Simulation summary

According to DFT-r2SCAN, LaMnGa$_{3}$ (space group P4/nmm, no. 129) has a magnetization M of 0.00 Bohr magnetons per atom. According to r2SCAN+rVV10, Hf$_{5}$Co$_{4}$Te$_{2}$ (space group I4/mmm, no. 139) (remark: the magnetic order is undecided) has a magnetization M of 0.42 Bohr magnetons per atom. According to r2SCANh, cadmium perrhenate (space group P$\bar{3}$m1, no. 164) has a magnetization M of 0.00 Bohr magnetons per atom. At the DFT-r2SCAN level, CoMnS$_{2}$ (space group P$\bar{3}$m1, no. 164) shows a magnetization M of 0.50 Bohr magnetons per atom.